Sn3Si5 in Cmm2, -1% uniaxial strain along [100] by GFN1-xTB (tight binding) => energy relative to the unstrained cell 1.032 meV/atom, uniaxial stress, positive in tension -1.005 GPa
ordered In0.5Ga0.5S0.25Se0.75, isolated sheet, biaxial strain ε∥ = +4.8% by GGA-PBE => energy relative to the unstrained cell 30.71 meV/atom, mean in-plane stress, positive in tension 2.924 N/m
HfTiV2O8 in Imm2, +1.6% biaxial strain in the (001) plane, other dimensions held by PET-OMat-S (machine-learned potential) => energy relative to the unstrained cell 7.860 meV/atom, mean in-plane stress, positive in tension 6.703 GPa
ordered Ge0.8Si0.2 in Imma, #74, under biaxial strain of -1% in the (010) plane by GGA-PBE => energy relative to the unstrained cell 2.289 meV/atom, mean in-plane stress, positive in tension -1.593 GPa
Tl6SiGeF14 in Cmmm, +2.4% biaxial strain in the (100) plane by GGA-PBEsol => energy relative to the unstrained cell 2.716 meV/atom, mean in-plane stress, positive in tension 1.294 GPa
tungsten sulfide WS2, isolated sheet, biaxial strain ε∥ = +4.8% by GGA-PBEsol => energy relative to the unstrained cell 67.88 meV/atom, mean in-plane stress, positive in tension 7.445 N/m
ordered Ta0.5Nb0.5As0.5P0.5 in Imm2, #44, under biaxial strain of -0.75% in the (001) plane by r²SCAN => energy relative to the unstrained cell 2.191 meV/atom, mean in-plane stress, positive in tension -2.748 GPa
GeSiO4 in Cc, +0.8% biaxial strain in the (001) plane by revPBE => energy relative to the unstrained cell 0.479 meV/atom, mean in-plane stress, positive in tension 0.607 GPa